Simulation summary

crystal	space group	method	ε∞ (r2SCAN)
IO2F	C2	r2SCAN meta-GGA	3.55